First-principles data

When Zn on Al's site next to interstitial H in alpha-Al2O3 (space group R-3c) (net spin 1 μB at charge -1 and 0 μB at charge -2) is calculated with DD-r²SCAN (remark: one charge is never the lowest (negative U); the pair isn't bound at some charges; such values missed their lab check), the vertical emission energy if radiative (electron capture at charge -1) is 1.48 eV, the vertical photoionization energy (electron release from charge -2) is 5.98 eV, the vertical emission energy if radiative (hole capture at charge -2) is 4.17 eV and the vertical photoionization energy (hole release from charge -1) is 8.67 eV. We ran r²SCAN on a Zn atom (bonded to 4 O; 2.68 Å from the defect) at an O vacancy with one H 2.1 Å away (charge -1; as H on metal; the missing O was bonded to 2 In and 2 Zn; the metals nearest to the vacant site are In at 1.4 Å, Zn at 2.2 Å, Zn at 2.6 Å, Zn at 2.7 Å and In at 2.7 Å) in amorphous In-Ga-Zn oxide (In:Ga:Zn = 5:1:6) (remark: not checked against measurements; a learned potential made the glass; the structure isn't a minimum in HSE06; it may ionize in a larger cell; metals trap two of the electrons, and in HSE06 such forms are almost never as stable as charge +1; without the cell's charged background, about 0.2 eV higher per unit of positive charge; with the core hole its sign may differ) and found that its initial-state Zn 1s binding-energy shift (relative to its element's mean in the defect-free film) is 0.01 eV and its initial-state Zn 1s binding-energy shift (relative to the same atom without the defect) is 0.16 eV. We ran r²SCAN on Hf₀.₅Zr₀.₅O₂ in the polar orthorhombic Pca2_1 phase ((101) epitaxial film, biaxial strain of 0%, alloy modelled by one Hf₁₆Zr₁₆O₆₄ SQS, spatially uniform switching where the spacer layers turn polar and the polar layers turn into spacers) (remark: not checked against measurements) and found that its spontaneous polarization (half the charge switched along c) is 52.0 μC/cm². When CH3C(CH2)CH3 adsorbed on Hf/N-terminated HfN(100) is calculated with detailed balance with unit sticking on rev-vdW-DF2 (remark: this method missed its lab check on binding energies), the log10 of the desorption rate constant in s⁻¹ (200 °C) is 7.3, the log10 of the desorption rate constant in s⁻¹ (300 °C) is 9.0 and the log10 of the desorption rate constant in s⁻¹ (400 °C) is 10.1. When an N atom (in a molecule with no bond to the surface; bonded to 2 C and Zr; one of 4 alike) of intact adsorbed Zr(NMe2)4 on TMS-functionalized α-cristobalite SiO₂(101) with 2.4 O-TMS and 2.4 OH per nm² (areal coverage of 0.61 per square nanometer) is calculated with r²SCAN+rVV10 (remark: one of several forms of this termination), the bond length N-C is 1.45 Å, the bond length N-Zr is 2.07 Å and the height above the adsorbate-free surface's top heavy atom is 2.3 Å. We ran LAK on r²SCAN geometries on an O atom (bonded to 1 In and 3 Ga; 2.69 Å from the defect) at an O vacancy holding one H (charge +1; as H on metal; the missing O was bonded to 3 Ga; nearest metals Ga at 1.9 Å, Ga at 2.3 Å, Ga at 2.7 Å, Ga at 2.9 Å and Ga at 2.9 Å) in amorphous In-Ga-O with In:Ga = 1:2 (remark: such values missed their lab check; a learned potential made the glass) and found that its quadrupole coupling C_Q of ¹⁷O is 3.49 MHz. We ran r²SCAN+rVV10 on a substitutional zirconium impurity at the germanium site in Ge₄SeS₃ (space group P1̄, #2) (ordered alloy, host site 2i (neighbors: 2 × S, 1 × Se, ⟨d⟩ = 2.48 Å)) (remark: this charge state isn't settled) and found that its Bader charge of the Zr atom (defect charge 0) is 1.69 e. When SiF₃CH₃(ads) → SiF₂CH₃(ads) + F(ads) on the Pt(111) surface is calculated with RPBE//rev-vdW-DF2 (remark: not checked against measurements), the reaction energy (each species adsorbed separately) is 1.42 eV. When a single aluminum adatom at the B-type step edge, with its triangular microfacet, on silver (111) is calculated with r²SCAN+rVV10 (remark: this method missed its lab check on metal adatoms; the adatom is metastable, as it's lower once it enters or rearranges the surface), the adsorption energy at the step's foot, from the free atom (negative if bound) is -3.658 eV. When a Si vacancy near the SiO₂/SiC (4H) interface on the polar faces, structure model 3 (interface 1: SiO₂ on the (0001) Si-polar face of 4H-SiC, site 3.2 Å into the 4H-SiC, 4 C neighbours) is calculated with HSE06 (remark: one site in one model; this method missed its lab check), the isotropic C-13 hyperfine coupling of the atom with the most spin (charge state -3) is 118.2 MHz. We ran LAK + Landauer transport on Ti at the Σ9 (114)[1-10] symmetric tilt grain boundary in bcc W (substituting for W, 1.17 solute atoms per nm²) (remark: the same calculation in r2SCAN missed its lab check on pure metals' clean boundaries; may not be converged) and found that its specific resistance added to the clean boundary's is 0.010 fΩ m², its specific resistance is 1.56 fΩ m², its mean electron reflection probability is 54.4 % and its Landauer conductance per area is 0.3495 ×10¹⁵ S/m². We ran ωB97M-V/C-PCM//B3LYP-D4 on the aqueous reaction Zr(OSiH₃)₂(OH)-OSiH₃ + F⁻ (Zr–O cleavage, Zr silicate cluster model) (3 additional explicit water molecules, 1 M etchant, pathway in which the metal first binds the incoming group) (remark: this method missed its lab check; the metal has fewer neighbors than in many solids, so may react far more easily than its film; the metal may hold too few waters; ωB97M-V's barriers on metals are below measured ones; forms with a further bridge, which can be much lower, were left out) and found that its Gibbs energy barrier at 25 °C (largest rise from the reactants or any minimum reached first) is 66.2 kJ/mol and its log10 of the Eyring rate per bond in s⁻¹ (25 °C, 1 mol/L of etchant) is 1.2. We ran ωB97X-D3(BJ) on the transition state of the gas-phase silylation Co(acac)2 + SiH2Cl2 → Co(SiHCl2)(acac) + Hacac (quartet path; Hacac: acetylacetone (enol), acac: acetylacetonate) and found that its Co-O distance (breaking bond) is 1.96 Å, its Co-O Mayer bond order (breaking bond) is 0.62, its H-Si distance (breaking bond) is 1.84 Å, its H-Si Mayer bond order (breaking bond) is 0.39, its Co-Si distance (forming bond) is 2.54 Å and its Co-Si Mayer bond order (forming bond) is 0.52. When the gas-phase dissociative ionization e⁻ + Y(OEt)3 → Y(OEt)2 + OEt⁺ (rearranged) + 2 e⁻ is calculated with r²SCAN-D4//ωB97X-D3(BJ) (remark: not checked against measurements), the thermochemical threshold energy at 0 K is 10.89 eV. When a defect pair of a substitutional zinc impurity at the aluminum site and a substitutional yttrium impurity at the aluminum site in AlN (charge +1, spin 1, about C1 symmetry, nucleus: N with 3 Al at 1.86 to 1.90 Å and 1 Zn at 1.93 Å, 2.95 Å from the atom with the most spin) is calculated with PBEsol on HSE06 geometries, the isotropic ¹⁴N hyperfine coupling a is 2.94 MHz, the axial ¹⁴N hyperfine coupling b (A∥ = a + 2b) is 4.09 MHz, the quadrupole coupling eQVzz/h of ¹⁴N is 1.84 MHz and the net spin on the atom (in its Voronoi cell) is 0.210 electrons. When an O atom (bonded to 3 Ga at 1.82 to 1.93 Å) in amorphous In-Ga-O with In:Ga = 1:5 (defect-free, melt-quenched sample 8) is calculated with HSE06 on r²SCAN geometries (remark: such values missed their lab check; a learned potential made the glass), the quadrupole coupling C_Q of ¹⁷O is 5.83 MHz.